First-principles data

With r²SCAN on HSE06 geometries, we obtain for a complex of a N dopant on an O site and a Na dopant on a Zn site (N_O–Na_Zn) in wurtzite ZnO (charge -1, spin 1/2, about C3v symmetry, nucleus: O with 3 Zn at 1.91 to 1.92 Å and 1 Na at 2.17 Å, 3.6 Å from the atom with the most spin, mean of 3 alike) an electric quadrupole interaction constant eQV_zz/h of O-17 of 3.91 MHz and a site spin magnetisation (Voronoi-cell integration) of 0.004 electrons.
Calculations on the reaction Na-O + HF → Na-F + H-O of one molecule with one Na-O bond in non-crystalline Na2Si2O5 (at one 2.55 Å bond picked for a low transition state, with the attacked Na bonded to 5 O, and the leaving O to 1 Si and 3 Na at angles of 84°, 89° and 161° to the bond, before the molecule comes) with r²SCAN+rVV10 (remark: a learned potential made the glass) yield a net atomic charge on the attacked Na (Bader) of 0.88 e and a Bader effective charge of the departing O atom of -1.61 e.
Calculations on Li on Ga's site next to S on O's site in β-Ga2O3 in C2/m (charge +1, spin 1/2, on the Ga site with 4 O at a mean 1.84 Å and the O site with 3 Ga at a mean 1.91 Å, about C1 symmetry, nucleus: Ga with 4 O at 1.81 to 1.94 Å, 2.94 Å from the atom with the most spin) with PBEsol on HSE06 geometries (remark: this charge is never the stable one; the isotropic part lacks core polarization) yield an isotropic hyperfine parameter a(⁶⁹Ga) of 25.9 MHz and a Ga-69 dipolar hyperfine constant A_dip (A∥ = A_iso + 2A_dip) of 3.14 MHz.
With PBEsol, we obtain for Mg/Ti co-substituted GaN in the layered hexagonal phase, kept flat, with cation-site fractions of 8.33% and 8.33%, respectively (pinned to the wurtzite polymorph's (0001) surface mesh, biaxial in-plane strain of +2%, cation disorder from a single Ga40Mg4Ti4N48 SQS) (remark: the same calculation in HSE06 missed its lab check) a calculated energy band gap (counting any defect levels) of 1.54 eV.
With DD-RSH-CAM, we obtain for W on Al's site in rhombohedral LaAlO3 in R-3c a W–O nearest-neighbour bond length for charge 0 of 2.04 Å, a W off-site displacement, q = 0 of 0.00 Å, a W–O nearest-neighbour bond length for charge -1 of 2.08 Å, a W off-site displacement, q = -1 of 0.00 Å, a W–O nearest-neighbour bond length for charge -2 of 2.08 Å and a W off-site displacement, q = -2 of 0.12 Å.
With HSE06//r²SCAN+rVV10, we obtain for initially bare m-ZrO2(-111) after adsorption of 10.5 HBr/nm² (1.33 nm² supercell) (remark: a rebuilt layer, which a real surface needn't reach) a ΔE_vac vs. the unmodified surface (referenced to the potential deep in the slab) of 0.71 eV.
Calculations on S on N's site next to a vacancy of N in wurtzite GaN in P63mc (in its lowest form at each charge) with HSE06 (remark: not checked against measurements) yield a relaxation volume of the defect with charge 0 of 11.2 Å3, a formation energy sensitivity to equibiaxial tensile strain in the (001) plane for the defect with charge 0, ∂E_form/∂ε of -134 meV/%, a lowest slope of formation energy vs. tensile strain among defect orientations, uniaxial stress along [100], charge 0 of -92 meV/% and a dE_f/dε for uniaxial stress ∥ [100] (ε > 0 in tension, q = 0, max. over orientations) of 48 meV/%.
With TASK, we obtain for an S vacancy near the interface of amorphous HfO2 on single-layer WS2 (located in the single layer of WS2, 1.5 Å off interface #1) (remark: one site in one model; the same calculation in HSE06 missed its lab check) a trap level E_t(0/-1) measured from E_V of the WS2 monolayer of 1.54 eV.